Calculated properties

At the transition-state theory on HSE06-D3(BJ)//r²SCAN+rVV10 level, the etch step (*O)3TiF + H2O(g) → (*O)2TiF(OH)···*OH (H2O adding across the Ti-O back bond; Ti in place of the reacting Si atom) on low-cristobalite SiO₂(101) carrying 4.9 single silanol (≡Si–OH) sites per nm² (1.63 nm² cell) (remark: r2SCAN+rVV10 missed its lab check on barriers) shows a log₁₀ of the barrier-crossing rate (s⁻¹ per free site) from the gas phase at 25 °C and 1 Torr of 0.6, a log₁₀ of the barrier-crossing rate (s⁻¹ per free site) from the gas phase at 250 °C and 1 Torr of 1.2, a log₁₀ of the barrier-crossing rate (s⁻¹ per free site) from the gas phase at 600 °C and 1 Torr of 1.7, a base-10 logarithm of the first-order rate constant in s⁻¹ for reaction of the adsorbed reactant at 25 °C of 3.2, a base-10 logarithm of the first-order rate constant in s⁻¹ for reaction of the adsorbed reactant at 250 °C of 7.4 and a base-10 logarithm of the first-order rate constant in s⁻¹ for reaction of the adsorbed reactant at 600 °C of 9.7.
At the r²SCAN+rVV10 level, the band of the bend of OH bonded to two Hf (the lower in wavenumber of 2 such; 3 modes per cell) at the reacting site before the step O-H* + HfI4 → O-HfI3* + HI on hydroxylated monoclinic HfO2(-111), with 2.3 terminal OH and 2.3 bridging OH per nm² (1.3 nm² cell) (remark: such values missed their lab check in r2SCAN+rVV10) shows an intensity-weighted centroid of the harmonic frequencies of 945 cm^-1 and a harmonic vibrational frequency upon H-to-D isotopic substitution of 689 cm^-1.
According to optB88-vdW//rev-vdW-DF2, formation of cyclo[C(CC)CCH(O)CHCHCH]* and H* from cyclo[C(CC)CHCH(O)CHCHCH]* on the Mo(111) facet (remark: the same calculation in rev-vdW-DF2 missed its lab check) has a barrier height from the adsorbed reactant to the transition state of 0.71 eV.
At the rev-vdW-DF2//r²SCAN+rVV10 level, the reaction SiH3(g) + Cl* → SiH3Cl(g) (abstraction by a radical) at a surface Ge atom on Cl-terminated Ge(111) (1.25 nm² cell) (remark: r2SCAN+rVV10 missed its lab check on barriers; its electronic state is in doubt) shows a ΔE‡_rev (adsorbed products) of 1.31 eV and an overall activation energy, largest rise from any state to a later one, with desorption included of 0.33 eV.
According to optB88-vdW//rev-vdW-DF2, the CCCC(a) → 2 C2(a) step on a tetragonal WSi₂(112) slab with Si termination (remark: not checked against measurements) has a reaction energy with each species adsorbed separately of 0.88 eV.
According to GGA-PBEsol, the band of the umbrella of CH3 bonded to C (one mode per cell) at the reacting site after the step EtSH → SEt* + H* (EtSH dissociates at a bond to H) on pristine Cu(111) (0.9 nm² cell) (remark: not checked against measurements; the product may have lower forms) has an integrated IR absorption intensity per cell, polarised along the surface normal of 0.1 km/mol.
According to PBEsol + dilute-defect thermodynamics, a vacancy on the W sublattice (V_W) in Al5 W1 [P6₃22, no. 182] (remark: not checked against measurements) has an effective energy of formation of the defect at low temperature, stoichiometric crystal of 2.14 eV.
According to LC-ωPBE-D3(BJ)/SMD//B3LYP-D4, the aqueous cleavage of the Ga-As bond of Ga(OH)2(H2O)-AsH2 (a cluster model of GaAs) by acid hydrolysis with H3O⁺ (6 further explicit waters, etchant at 1 mol/L, hydrolysis) (remark: this method missed its lab check; includes the metal's uptake of water; the metal may hold too few waters) has a G_rel of the reactant complex (RC) at 25 °C, with the infinitely separated reactants set to zero of -26.5 kJ mol⁻¹, a Gibbs energy of the first transition state relative to the separated reactants (3 H transfers, 25 °C) of 40.8 kJ/mol, a relative Gibbs free energy of the intermediate at 25 °C (bond not yet cleaved, nothing new on the metal centre apart from water, separated reactants = 0) of -6.8 kJ mol⁻¹ and a ΔG(separated reactants → product complex) at 25 °C of -19.4 kJ mol⁻¹.
According to ωB97M-V//ωB97X-D3(BJ), gaseous CoHCl(CO)2(NO) (remark: spin-contaminated) has a ΔEST (triplet minus singlet) of 27.5 kJ mol⁻¹.
According to r²SCAN + Landauer transport, S impurity at the fcc Ir Σ9 (221)[11̄0] symmetric tilt GB (substituting for Ir, 4.51 solute atoms per nm²) (remark: this method missed its lab check on pure metals' clean boundaries; may not be converged) has an excess specific resistance relative to the clean boundary of 0.158 fΩ m², a RA product of 0.792 fΩ m², an average reflection probability R of 60.8 % and a specific Landauer conductance (per unit area) of 0.7667 ×10¹⁵ S/m².
According to r²SCAN, an O atom (bonded to 1 In and 2 Ga at 1.89 to 2.09 Å) in amorphous InGaZnO_x (In/Ga/Zn molar ratio 2/1/1) (defect-free, quenched sample 3) (remark: such values missed their lab check; a learned potential made the glass) has a C_Q(¹⁷O) of 4.30 MHz and an EFG asymmetry parameter η of 0.53.
At the HSE06 on r²SCAN geometries level, an H atom (neighbours Ga at 1.56 Å (which has 4 O); nearest O at 2.51 and 2.62 Å) at interstitial H (charge -1; as H on metal; nearest metals Ga at 1.6 Å, Zn at 2.5 Å, Ga at 2.7 Å, In at 2.9 Å and In at 3.3 Å) in amorphous InGaZnO_x (In/Ga/Zn molar ratio 1/4/1) (remark: such values missed their lab check, which had only other elements; a learned potential made the glass; usually not the lowest form at this charge) shows a NQCC C_Q for ²H of 0.074 MHz and an EFG asymmetry parameter η of 0.07.
According to HSE06, a Mg-for-Hf substitution (Mg_Hf) in ordered Hf₀.₅Zr₀.₅O₂ [Pc, no. 7] (net spin 0 μB at charge 0 and 1 μB at charge -1) (remark: the same atoms are lower as another defect; one charge is never the lowest (negative U); one vibration describes it poorly; from an extrapolated curve; such values missed their lab check) has a mean number of phonons emitted (Huang–Rhys factor) on relaxing in charge state 0 from the charge -1 geometry of 39 and a mean number of phonons emitted (Huang–Rhys factor) on relaxing in charge state -1 from the charge 0 geometry of 120.
At the HSE06 (relaxed in HSE06) + transition-state theory with r²SCAN prefactors level, oxygen vacancy (V_O) in amorphous InGaZnO₄ quenched at 270 K/ps (168-atom sample no. 2) (remark: a learned potential made the glass; not checked against measurements; corrected for the glass's own relaxation) shows an Ea from an Arrhenius fit of the defect diffusivity over 100–400 °C, charge state +2 of 1.57 eV and a log10 D0 (cm²/s), q = +2, 100–400 °C of 0.8.
According to rev-vdW-DF2, the transition state for O diffusion into Al/Ir-terminated IrAl(110) (2.0 O atoms/nm², between its most stable site up to 2.15 Å deep and that 2.15 to 4.3 Å deep) (remark: a whole plane shifted sideways, so it may depend on the slab's size) has a lower of the two O vibrational frequencies perpendicular to the path (host atoms fixed) of 468 cm^-1 and a higher of the two O vibrational frequencies perpendicular to the path (host atoms fixed) of 725 cm^-1.
According to rev-vdW-DF2//r²SCAN+rVV10, acetic acid adsorbed on bare monoclinic WO3(001) (coverage 0.92 per nm², intact) has an E_slab+ads − E_slab − E_ads,free of -1.25 eV.